crystal; system; method; lowest Hirshfeld spin population on one isopropyl ligand; highest Hirshfeld spin population on one isopropyl ligand
gaseous ScH(iPr)2⁺; doublet, cation of: hydridodiisopropylscandium; ωB97X-D3(BJ); 0.00; 0.87